Computed values

ZrCo2Zn (space group Fm-3m)
functional: DFT (PBEsol)
mean density of states in a window of roughly ±0.4 eV centred on E$_F$: 0.516 states/eV per atom

TiZr$_3$As$_4$ (11-20) surface (space group P3m1, no. 156), d$_{slab}$ = 7.5 Å
functional: r²SCAN+SOC
mean density of states in a window of roughly ±0.2 eV centred on E$_F$: 0.630 states/eV per atom